Zr2PdGa in P4/mmm, No. 123 was studied in r2SCAN, where its resistivity from phonons at 300 K (in the basal plane) equals 26.40 μΩ cm, its resistivity from phonons at 300 K (along c) equals 39.96 μΩ cm, its electron-phonon coupling constant λ equals 0.452 and its electrons' mean free path at 300 K equals 5.363 nm. Within r2SCAN, TiRh2Cu in P4/mmm, No. 123 is found to have a resistivity from phonons at 300 K (in the basal plane) of 28.36 μΩ cm, a resistivity from phonons at 300 K (along c) of 48.48 μΩ cm, an electron-phonon coupling constant λ of 0.474 and an electrons' mean free path at 300 K of 3.923 nm. LaPt3B in P4mm, No. 99 was studied in r2SCAN, where its resistivity from phonons at 300 K (in the basal plane) equals 8.533 μΩ cm, its resistivity from phonons at 300 K (along c) equals 8.670 μΩ cm, its electron-phonon coupling constant λ equals 0.104 and its electrons' mean free path at 300 K equals 39.81 nm. Within r2SCAN, V4AuC2P in P-6m2 is found to have a resistivity from phonons at 300 K (in the basal plane) of 48.78 μΩ cm, a resistivity from phonons at 300 K (along c) of 44.55 μΩ cm, an electron-phonon coupling constant λ of 0.578 and an electrons' mean free path at 300 K of 2.983 nm. Within PBEsol, rock-salt HfN in Fm-3m, No. 225 (+1.6% uniaxial strain along [111]) is found to have a resistivity from phonons at 300 K (in the basal plane) of 11.53 μΩ cm, a resistivity from phonons at 300 K (along c) of 11.42 μΩ cm, an electron-phonon coupling constant λ of 0.722 and an electrons' mean free path at 300 K of 5.938 nm. Experimentally, unstrained HfN (cubic, Fm-3m) has a resistivity of 33 μΩ cm (298 K). Experimentally, unstrained HfN (rock-salt, Fm-3m) has a resistivity of 33 μΩ cm (bulk, approximate). Within r2SCAN, Ti3VC2Sb2 in P3m1 is found to have a resistivity from phonons at 300 K (in the basal plane) of 17.76 μΩ cm, a resistivity from phonons at 300 K (along c) of 52.94 μΩ cm, an electron-phonon coupling constant λ of 0.363 and an electrons' mean free path at 300 K of 6.354 nm. Pd2AgZn in P4/mmm, No. 123 (on the lattice of Au2AgZn) was studied in PBEsol, where its resistivity from phonons at 300 K (in the basal plane) equals 3.825 μΩ cm, its resistivity from phonons at 300 K (along c) equals 3.894 μΩ cm, its electron-phonon coupling constant λ equals 0.137 and its electrons' mean free path at 300 K equals 33.66 nm. Within r2SCAN, HfTiNS in P6_3mc, No. 186 is found to have a resistivity from phonons at 300 K (in the basal plane) of 22.92 μΩ cm, a resistivity from phonons at 300 K (along c) of 44.27 μΩ cm, an electron-phonon coupling constant λ of 0.526 and an electrons' mean free path at 300 K of 4.753 nm.